{"compound": "amorphous ternary oxide containing gallium and zinc in a mole ratio of 1 to 1", "system": "Zn atom (neighbours O at 1.97, 2.00 and 2.06 Å; H at 1.58 Å; nearest metal Zn at 2.78 Å; 1.58 Å from the defect) at an O vacancy holding one H (charge +1; as H on metal; the missing O was bonded to 1 Ga and 2 Zn; nearest metals Zn at 1.6 Å, Zn at 1.9 Å, Ga at 2.8 Å, Ga at 3.2 Å and Ga at 3.4 Å)", "method": "r2SCAN meta-GGA", "remark": "such values missed their lab check; a learned potential made the glass; includes a lasting rearrangement of the glass", "C_Q(⁶⁷Zn) [MHz]": -22.1, "ηQ": 0.74}
{"compound": "amorphous ternary oxide containing indium and zinc in a mole ratio of 1 to 1", "system": "Zn atom (bonded to 4 O; 3.41 Å from the defect) at an O vacancy (charge 0; the missing O was bonded to 1 In and 2 Zn; nearest metals Zn at 1.4 Å, Zn at 1.7 Å, In at 1.9 Å, Zn at 3.4 Å and Zn at 3.5 Å)", "method": "r2SCAN meta-GGA", "remark": "such values missed their lab check; a learned potential made the glass", "C_Q(⁶⁷Zn) [MHz]": 24.7, "ηQ": 0.62}
{"compound": "amorphous ternary oxide containing indium and zinc in a mole ratio of 1 to 3", "system": "Zn atom (bonded to 3 O; to 4 O without the defect; 2.50 Å from the defect) at an O vacancy holding one H (charge +1; as H on metal; the missing O was bonded to 1 In and 3 Zn; nearest metals Zn at 1.8 Å, Zn at 2.0 Å, In at 2.4 Å, Zn at 2.5 Å and Zn at 3.0 Å)", "method": "r2SCAN meta-GGA", "remark": "such values missed their lab check; a learned potential made the glass", "C_Q(⁶⁷Zn) [MHz]": 44.3, "ηQ": 0.74}
{"compound": "amorphous In-Ga-Zn oxide (In:Ga:Zn = 1:2:1)", "system": "Zn atom (neighbours O at 1.94, 1.96 and 2.05 Å; H at 1.66 Å; nearest metal Ga at 2.91 Å; 1.66 Å from the defect) at an O vacancy holding one H (charge +1; as H on metal; the missing O was bonded to 1 In and 2 Zn; nearest metals Zn at 1.9 Å, In at 1.9 Å, Zn at 1.9 Å, Ga at 3.5 Å and Ga at 3.7 Å)", "method": "r2SCAN meta-GGA", "remark": "such values missed their lab check; a learned potential made the glass; includes a lasting rearrangement of the glass", "C_Q(⁶⁷Zn) [MHz]": 34.2, "ηQ": 0.23}
{"compound": "amorphous ternary oxide containing indium and zinc in a mole ratio of 1 to 5", "system": "Zn atom (bonded to 4 O at 1.96 to 2.20 Å), undefected host, quenched structure no. 3", "method": "r2SCAN with semicore states", "remark": "such values missed their lab check; a learned potential made the glass", "C_Q(⁶⁷Zn) [MHz]": 32.6}
{"compound": "a-InGaZnO (In:Ga:Zn = 1:3:6)", "system": "Zn atom (bonded to 4 O; 2.42 Å from the defect) at interstitial H (charge +1; as a hydroxyl; nearest metals Zn at 2.4 Å, Zn at 2.4 Å, Zn at 2.5 Å, In at 2.8 Å and Ga at 2.8 Å)", "method": "r2SCAN meta-GGA", "remark": "such values missed their lab check; a learned potential made the glass; includes a lasting rearrangement of the glass", "C_Q(⁶⁷Zn) [MHz]": 11.2, "ηQ": 0.68}
{"compound": "amorphous ternary oxide containing indium and zinc in a mole ratio of 1 to 2", "system": "Zn atom (bonded to 4 O; 3.58 Å from the defect) at an O vacancy holding two H (charge +2; as one H on metal and a hydroxyl; the missing O was bonded to 2 In and 2 Zn; nearest metals Zn at 1.9 Å, In at 2.4 Å, Zn at 2.7 Å, In at 2.7 Å and Zn at 3.1 Å)", "method": "LAK on r2SCAN geometries", "remark": "such values missed their lab check; a learned potential made the glass", "C_Q(⁶⁷Zn) [MHz]": 25.7}
{"compound": "amorphous In-Zn oxide (In:Zn = 2:1)", "system": "Zn atom (bonded to 4 O and 1 H; to 4 O without the defect; 2.19 Å from the defect) at interstitial H (charge -1; as H on metal; nearest metals In at 1.8 Å, Zn at 2.2 Å, Zn at 2.5 Å, In at 2.7 Å and In at 3.0 Å)", "method": "HSE06 on r2SCAN geometries", "remark": "such values missed their lab check; a learned potential made the glass; usually not the lowest form at this charge; includes a lasting rearrangement of the glass", "C_Q(⁶⁷Zn) [MHz]": -21.1}
{"compound": "amorphous ternary oxide containing gallium and zinc in a mole ratio of 5 to 1", "system": "Zn atom (bonded to 4 O; 3.75 Å from the defect) at interstitial H (charge -1; as a hydroxyl; nearest metals Ga at 2.5 Å, Zn at 2.5 Å, Ga at 2.6 Å, Ga at 2.7 Å and Ga at 2.9 Å)", "method": "r2SCAN meta-GGA", "remark": "such values missed their lab check; a learned potential made the glass; metals trap two of the electrons", "C_Q(⁶⁷Zn) [MHz]": -21.9, "ηQ": 0.71}
{"compound": "amorphous ternary oxide containing gallium and zinc in a mole ratio of 1 to 5", "system": "Zn atom (bonded to 3 O at 1.88 to 1.90 Å), undefected host, quenched structure no. 4", "method": "LAK on r2SCAN geometries", "remark": "such values missed their lab check; a learned potential made the glass", "C_Q(⁶⁷Zn) [MHz]": 57.7}
{"compound": "amorphous Ga-Zn oxide (Ga:Zn = 2:1)", "system": "Zn atom (bonded to 4 O at 1.86 to 2.10 Å), defect-free, quenched sample 3", "method": "r2SCAN with semicore states", "remark": "such values missed their lab check; a learned potential made the glass", "C_Q(⁶⁷Zn) [MHz]": -31.4}
{"compound": "amorphous ternary oxide containing gallium and zinc in a mole ratio of 1 to 2", "system": "Zn atom (bonded to 4 O; 3.88 Å from the defect) at an O vacancy (charge 0; the missing O was bonded to 1 Ga and 2 Zn; nearest metals Ga at 1.5 Å, Zn at 1.5 Å, Zn at 2.1 Å, Ga at 3.2 Å and Zn at 3.4 Å)", "method": "LAK on r2SCAN geometries", "remark": "such values missed their lab check; a learned potential made the glass", "C_Q(⁶⁷Zn) [MHz]": 20.9}